First-principles data

With PBE, we obtain for C substituting for N (next to 3 Nb and 3 Ta) in TaNb2V3N6 [P-6m2] (5.56% C) a DOS within ~0.4 eV of E<sub>F</sub> of 0.256 states/eV per atom.
Calculations on a neutral Si vacancy (site 2 of 3) in VSi3C4 [P3m1] (32-atom cell) with PBEsol yield a DOS within ~0.4 eV of E<sub>F</sub> of 0.317 states/eV per atom, a spin polarisation in the vicinity of the Fermi level of 10.83 %, a net spin magnetization integrated over the cell of 1.538 Bohr magnetons and a maximum local spin moment of 0.335 Bohr magnetons.